1. Cs2Bi2ZnSe5 (Pnma): r²SCAN+rVV10 average QTAIM charge of Cs 0.79 e, average QTAIM charge of Bi 1.18 e, average QTAIM charge of Zn 0.78 e, average QTAIM charge of Se -0.94 e
2. Ta2PdS5 (Cmcm): HSE theoretical Eg^dir 0.52 eV, theoretical band gap with SOC 0.50 eV, theoretical minimum direct band gap with spin-orbit coupling 0.50 eV
3. CsInO2 (Pna21): r²SCAN n(Cs 5p) per atom summed over filled states 5.9, VBM-referenced center of mass of the occupied Cs 5p partial DOS -6.92 eV, n(In 5s) per atom summed over filled states 0.6, VBM-referenced center of mass of the occupied In 5s partial DOS -3.98 eV, n(In 5p) per atom summed over filled states 0.9, VBM-referenced center of mass of the occupied In 5p partial DOS -2.37 eV
4. CuFeF5 (P-1): r²SCAN+U Pugh's ratio B/G 1.46, longitudinal sound velocity vL 4.55 km/s, transverse acoustic velocity 2.72 km/s, average elastic wave velocity vm 3.01 km/s, Debye temperature θD 382 K, glass limit of κ_lat 1.0 W/m·K
5. Cs3AgCa2Cl9 (P-3m1): r²SCAN+rVV10 magnetic moment on the silver atom 0.40 Bohr magnetons
6. RbHgScF6 (P312): r²SCAN convex hull distance ΔE_hull 55 meV per atom, atomization energy per atom 4.25 eV/atom, volumetric mass density 4.27 g cm⁻³, formation energy with SOC -3.076 eV/atom
7. KLiOsBr6 (P-31c): r²SCAN+rVV10 DOS effective mass md* of the conduction band 7.0 m0, 300 K effective density of conduction-band states NC 4.7e+20 per cm³, energy of the next same-spin conduction band above the lowest conduction band 0.00 eV, exchange splitting between the conduction band minima of the two spin channels 1.69 eV, hole effective mass mp* 7.0 m0, valence-band density-of-states effective mass 7.1 m0
8. Ba2Au5Bi3 (Ibam): r²SCAN+rVV10 Ba 5d partial density of states at the Fermi level per eV per Ba atom 0.31, Au 5d partial density of states at the Fermi level per eV per Au atom 0.076, Bi 6s partial density of states at the Fermi level per eV per Bi atom 0.031, Bi 6p partial density of states at the Fermi level per eV per Bi atom 0.42
9. La5IrAu2N (Cmc21): r²SCAN density of states at the Fermi level with spin-orbit coupling 0.69 per eV per atom
10. PbAl2Ti2O8 (P-3): r²SCAN shifted to the HSE06 gap with spin–orbit coupling refractive index perpendicular to the c axis at 589 nm 1.88, index of refraction for c-polarized light (589 nm) 1.92
11. Hf2ZrCoCu2Al3 (Amm2): r²SCAN (remark: metallic, and in good metals electrons carry most of the heat) Pugh's ratio B/G 1.90, longitudinal sound velocity vL 5.45 km/s, transverse acoustic velocity 3.03 km/s, average elastic wave velocity vm 3.38 km/s, Debye temperature θD 399 K, glass limit of κ_lat 1.0 W/m·K
12. InF (Pbcm): r²SCAN+rVV10 shifted to the HSE06 gap zero-frequency electronic refractive index 2.81, clamped-ion dielectric permittivity ε(∞) 7.91, n(589 nm) 3.68, Δn (long-wavelength limit) 0.549, optical anisotropy Δn (589 nm) 1.557, direct optical absorption onset E_onset at 1 μm⁻¹ 2.02 eV